In the lab, unstrained Fe (Im-3m) shows a band gap of 0 eV (a metal, no gap). DFT-LDA predicts that Fe (Fm-3m) (-0.8% biaxial strain in the (001) plane) (remark: doubtful) has a theoretical band-gap energy of 0.00 eV. r2SCAN meta-GGA gives hafnium titanium molybdenum carbide (Hf₂TiMoC₄) (C2/m, no. 12) (under uniaxial strain of -1.5% in the [010] direction) a theoretical band-gap energy of 0.00 eV. mBJ predicts that magnesium zinc oxide (Mg₃Zn₅O₈) (P3m1, no. 156) (under uniaxial strain of +3% in the [11̄00] direction) has a theoretical band-gap energy of 2.86 eV. GGA-PBE predicts that cobalt nickel silicide (Co₂NiSi₆) (P3̄m1, no. 164) (strained +3.6% in shear between [11̄00] and [112̄0]) has a theoretical band-gap energy of 0.00 eV. WC gives a nanosheet of Nb₂MoS₅Se (remark: doubtful: the gap is so narrow that the bands may be crossed or inverted) a theoretical band-gap energy of 0.09 eV. Experimentally, ZnS (F-43m) has a band gap of 3.7 eV (sphalerite, 0 K). GGA-PBE predicts that zinc-blende ZnS (F4̄3m, no. 216) has a theoretical band-gap energy of 2.01 eV. In the lab, GeTe (amorphous) shows an optical gap of 0.7 eV (298 K, Tauc extrapolation, optical absorption). HSE06 hybrid DFT gives cubic GeTe (Fm-3m) (remark: doubtful: the step to a band edge, which was taken from another method's bands, may not hold here) a theoretical band-gap energy of 0.53 eV. DFT-LDA gives Al₃As₂Sb (Cm, no. 8) (with the lattice vectors of Ga₃As₂Sb) a theoretical band-gap energy of 0.49 eV. Experiment gives unstrained GaN (hexagonal, P63mc) a band gap of 3.5 eV (0 K). mBJ gives wurtzite GaN (P63mc) (+1.5% shear strain between [1-100] and [0001]) a theoretical band-gap energy of 3.10 eV. DFT-LDA gives HgCdSeTe (Pmm2, no. 25) (-4.5% biaxial strain parallel to (010)) a theoretical band-gap energy of 0.00 eV. GGA-PBE gives IrNiGeSi (Pmn2₁, no. 31) (strained +3% in shear between [010] and [001]) a theoretical band-gap energy of 0.00 eV. Experimentally, AlN (adamantine, P63mc) has a band gap of 6.2 eV (300 K). HSE06@PBE gives AlN (Fm-3m) a theoretical band-gap energy of 6.00 eV. GW (G0W0 from PBE) gives PbGeSSe (Pmc2₁, no. 26) (-1.5% equibiaxial strain in (010), other strain components zero) a theoretical band-gap energy of 0.82 eV. HSE06@PBE gives strontium hafnium zirconium oxide (Sr₂HfZrO₆) (P4/mmm, no. 123) a theoretical band-gap energy of 5.30 eV. rev-vdW-DF2 gives scandium indium gallium oxide (Sc₂InGaO₆) (P3̄m1, no. 164) (+0.8% biaxial strain parallel to (0001)) a theoretical band-gap energy of 2.08 eV. HSE06+D3(BJ) predicts that SbP₄TaO₁₀ (Pc, no. 7) (-0.5% biaxial strain parallel to (010)) has a theoretical band-gap energy of 2.67 eV. r2SCAN meta-GGA predicts that HfZr2TiO8 (Cm) (-2.4% uniaxial strain along [100]) has a theoretical band-gap energy of 3.27 eV. DFT-LDA predicts that GaAlBP₃ (P6₃mc, no. 186) has a theoretical band-gap energy of 0.00 eV. DFT-LDA predicts that Mn2AuAl (Pmmm) (+1.5% biaxial strain in the (001) plane) has a theoretical band-gap energy of 0.00 eV. PBE+D3(BJ) gives cadmium zinc phosphide (CdZn₂P₂) (P4̄2m, no. 111) a theoretical band-gap energy of 0.00 eV. GGA-PBEsol gives aluminum indium nitride (Al₃InN₄) (I4/mmm, no. 139) (under uniaxial strain of +1.2% in the [001] direction) a theoretical band-gap energy of 2.09 eV. GW (G0W0 from PBE) gives B₂NP (Cmm2, no. 35) a theoretical band-gap energy of 1.57 eV. Experiment gives unstrained Se (P3121) a band gap of 1.74 eV. optB88-vdW gives trigonal Se (P3₂21, no. 154) (under uniaxial strain of -2% in the [0001] direction) a theoretical band-gap energy of 0.74 eV. Experiment gives GaP (F-43m) a band gap of 2.24 eV (p-type). GGA-PBEsol gives zinc-blende GaP (F4̄3m, no. 216) (under uniaxial strain of +1% in the [110] direction) a theoretical band-gap energy of 1.38 eV. Measurements on unstrained BC2N (phase not stated) find a band gap of 2.0 eV. DFT-LDA predicts that BC₂N (P222₁, no. 17) (under uniaxial strain of +1% in the [001] direction) has a theoretical band-gap energy of 2.20 eV. optB86b-vdW predicts that TiNi2In (Fm-3m) has a theoretical band-gap energy of 0.00 eV. PBE+D3(BJ) gives copper tin oxide (CuSnO₂) (P4mm, no. 99) (-3.6% equibiaxial strain in (001), other strain components zero) a theoretical band-gap energy of 0.00 eV. r2SCAN meta-GGA predicts that Hf2V (P-3m1) (+2% biaxial strain in the (0001) plane, other dimensions held) has a theoretical band-gap energy of 0.00 eV. SCAN gives Ca₃Ag₃SbPAs (P6̄, no. 174) a theoretical band-gap energy of 0.00 eV. revPBE gives intermetallic WMo₇ (P2/m, no. 10) (+1.6% biaxial strain parallel to (100)) a theoretical band-gap energy of 0.00 eV. GGA-PBEsol predicts that hafnium zirconium titanium oxide (Hf₂ZrTiO₈) (Pm, no. 6) (under uniaxial strain of -1.6% in the [010] direction) has a theoretical band-gap energy of 3.04 eV. GGA-PBEsol predicts that gallium aluminum nitride (Ga₅AlN₆) (P31m, no. 157) (+1.5% biaxial strain parallel to (0001)) has a theoretical band-gap energy of 2.08 eV.